Simulation summary

| Formula | Symmetry | Theory | Average electron effective mass [m_0] |
|---|---|---|---|
| ScHSe | P-6m2, #187 | r2SCAN meta-GGA | 0.90 |